Calculated properties

compound  symmetry  system  functional  remark  density of states within about 0.4 eV of the Fermi level [states/eV per atom]
rhombohedral AsP3  R3m  -  DFT (LDA)  -  0.207
TaNb5C6  P-3m1  -  r²SCAN+SOC  -  0.336
orthorhombic Ta2WVS8  Imm2  neutral missing Ta atom (Va_Ta), 24-site supercell  HSE06+D3(BJ)  -  0.347
D022 niobium trialuminide  -  As atom occupying a Nb lattice site (AsNb), site fraction 1/9  HSEsol  -  0.146
trigonal Hf3Ta2S3Se7  P3m1  neutral missing S atom (VS) (site 1 of 3), 45-site supercell  r²SCAN+D3(BJ)  -  0.295
cubic La2RuPd  Fm-3m  neutral Pd-on-La antisite (PdLa), 32-site supercell  TM  -  0.666
triclinic Ti4Ta3NbC8  P-1  B atom occupying a C lattice site (BC) (site 4 of 4), site fraction 1/16  DFT-PBEsol  -  0.296
Ca2Pd3AuGa4  C222  Al substituting for Ga (site 2 of 3), 1 in 12  DFT-PBEsol  doubtful: the cells may differ in a second way, such as a distortion that only some of them made, so their differences needn't come from the stated change  0.476